r2SCAN+rVV10 predicts that an indium dopant on a lead site in rock salt lead selenide (space group Fm3̄m, no. 225) has a Bader charge of the In atom in charge state +1 of 1.22 e and a Bader charge of the In atom in charge state -1 of 0.61 e.